Calculated properties

WAl12 in Im-3, Zn substituting for Al, 1 in 24 by PBEsol -> energy of substitution 0.3 eV
Al₅N₂PAs₂ in Imm2 by PBEsol -> mean atomic volume 16 Å³ per atom
Ga₅AlAs₅Sb in Cm, S incorporated on the Sb sublattice, 1/4 substitution by r2SCAN+SOC (remark: doubtful: it includes the strain energy of another functional's geometry) -> energy of substitution -0.4 eV
MgCd2Zn2S5 in Cm, (010) surface, 3.9 Å film by HSE06 -> calculated electronic band gap 3.7 eV
BaAg₂VSe₃S in P1 by PBEsol -> mean density of states in a window of roughly ±0.4 eV centred on EF 0.319 states/eV per atom, spin polarization near the Fermi level 83.24 %, largest local spin magnetic moment μ_spin 1.009 μ_B, energy relative to the composition-weighted average of BaAg₂VS₄ and BaAg₂VSe₄ in their I222 forms -1.053 meV/atom
Ti₂GeN in R3̄m, Si incorporated on the Ge sublattice, 1/7 substitution by r²SCAN -> a-axis lattice constant 3.026 angstrom, c lattice constant 19.50 angstrom, average bond length at the dopant site (12 nearest neighbors) 2.843 angstrom, change in cell volume per atom -0.493 %
Ba2CaPd3Bi4 in P-4m2, neutral Pd vacancy (5-fold site), 30-atom cell by PBEsol -> mean density of states in a window of roughly ±0.4 eV centred on EF 0.497 states/eV per atom
Cu3Au-type Pt₃In, (311) surface plane, film 6.0 angstroms in thickness by r²SCAN -> ⟨dNN⟩ 2.703 angstrom, height difference between the highest and lowest nuclei in the film 4.912 angstrom, shortest nearest-neighbor distance 2.658 angstrom
AuAg in P-6m2, (11-20) surface, 4.3 Å film by PBEsol -> surface formation energy 1.2 J m-2
TiTa₂Nb₆ in C2/m, (001) surface plane, film 10.0 angstroms in thickness by r²SCAN -> surface formation energy 2.7 J m-2
Tl₂ZrBr₆ in R3̄, isolated sheet, 2L by rVV10 -> electron affinity (EA) 4.2 eV
PdRuF₆ in R3̄ by r²SCAN -> a-axis lattice constant 5.030 angstrom, c lattice constant 14.19 angstrom
SrMn₂Sb₂ in P3̄m1 by LDA -> largest local spin magnetic moment μ_spin 4.185 μ_B
Ru₅Pt₄ in I4/mmm, (001) surface plane, film 5.7 angstroms in thickness by HSE06 -> work function φ 5.1 eV
Zr₄BN₃ in Pm3̄m, neutral vacancy on the N sublattice, 32-atom simulation cell, with respect to the elemental phases by PBEsol (remark: doubtful) -> defect formation energy 3.6 eV
Hf₂NbSiC₄ in Pmc2₁, neutral vacancy on the Si sublattice, 32-atom simulation cell, with respect to the elemental phases by r²SCAN -> defect formation energy 3.6 eV
Pt7Ge in Fm-3m, neutral Pt vacancy (next to 12 Pt), 32-atom cell, Pt-rich by rMS-RPBEl -> defect formation energy 0.9 eV
NbInS2, (11-20) film, about 8 Å thick, with Ta for the outermost Nb by HSE06 -> work function φ 4.1 eV
ordered Si₀.₅Ge₀.₃₇₅Sn₀.₁₂₅ in Cmm2, B incorporated on the Si sublattice (next to 1 Ge, 2 Si and 1 Sn), 1/16 substitution by r²SCAN -> a-axis lattice constant 7.903 angstrom, b lattice parameter 7.951 angstrom, c lattice constant 5.624 angstrom, average bond length at the dopant site (4 nearest neighbors) 2.151 angstrom, change in cell volume per atom -2.723 %
GaAlBP₃ in P1 by HSE06 -> calculated electronic band gap 1.6 eV
SrRh₂SiGe in I4mm, As incorporated on the Ge sublattice, 1/5 substitution by r²SCAN -> a-axis lattice constant 4.143 angstrom, c lattice constant 10.79 angstrom, average bond length at the dopant site (4 nearest neighbors) 2.474 angstrom, change in cell volume per atom 0.030 %
Ba₂Mg₂Ga in C2/c, (010) surface plane, film 11.1 angstroms in thickness by r²SCAN -> ⟨dNN⟩ 3.076 angstrom, height difference between the highest and lowest nuclei in the film 9.608 angstrom, shortest nearest-neighbor distance 2.645 angstrom
AuInSb in P3m1 by PBEsol -> mean density of states in a window of roughly ±0.4 eV centred on EF 0.488 states/eV per atom
CaPbSn₂Te₃S in C2/m by r²SCAN -> avg. distance from Te to its 6 NNs 3.159 angstrom, avg. distance from S to its 6 NNs 3.160 angstrom